DFT results

With HSE12s, we obtain for Sr3Ag3Zn7Ga (space group P1) (far pair) a N(E) within ~0.4 eV of E_F of 0.382 states/eV per atom. Calculations on a sodium dopant on a tantalum site (12-fold site) in Ta3B2 (space group P4/mbm) (1-in-18 replacement) with r²SCAN yield a N(E) within ~0.4 eV of E_F of 0.297 states/eV per atom. With HSE06, we obtain for the (110) surface of ScTiNi2 (space group P4/mmm) (6.4 Å film) a N(E) within ~0.2 eV of E_F of 0.470 states/eV per atom. Calculations on the (101) surface of MgB2S4 (space group I4/m) (12.3 Å film) with PBEsol+D3(BJ) yield a computed direct gap E_g,dir of 2.309 eV. Calculations on the (110) surface of GeTe2 (space group I-42d) (6.2 Å film) with HSE12 (remark: doubtful) yield a workfunction of 4.92 eV. With HSE06, we obtain for InVTiC (space group P63mc) a N(E) within ~0.4 eV of E_F of 0.398 states/eV per atom. With SevenNet-l3i5 (machine-learned potential), we obtain for a neutral indium monovacancy (12-fold site) in In3Zn8Ca3 (space group C2/m) (28-atom cell, chemical potentials of the pure elements) a defect formation enthalpy ΔH_f of 0.84 eV. Calculations on a neutral cobalt monovacancy in NiCo3 (space group P63/mmc) (supercell size: 24 atoms) with PBEsol yield a N(E) within ~0.4 eV of E_F of 0.935 states/eV per atom, a spin polarisation near the Fermi level of -54.77 %, a net spin magnetisation per cell of 31.6 μ_B and a highest spin magnetic moment among all atomic sites of 1.731 μ_B. With r²SCAN, we obtain for a vanadium dopant on a manganese site in Ni5PtFeMn (space group Pmmm) (1-in-4 replacement) a N(E) within ~0.4 eV of E_F of 0.580 states/eV per atom, a spin polarisation near the Fermi level of -31.70 %, a net spin magnetisation per cell of 39.13 μ_B and a highest spin magnetic moment among all atomic sites of 3.838 μ_B. Calculations on LaAg8Zn4 (space group C2/m) with r²SCAN yield a cell length a of 10.76 Å, a length of lattice vector b of 9.408 Å and a unit cell dimension c of 5.211 Å. With r2SCAN+rVV10+SOC, we obtain for the (010) face of PdHfSi2 (space group Pmc21) (t_film = 7.0 Å) a computed energy band gap of 0.00 eV. With LAK, we obtain for the (110) face of ordered HgSe0.5Te0.5 (space group Pmn21) (t_film = 12.0 Å) a CBM depth below vacuum of 4.11 eV.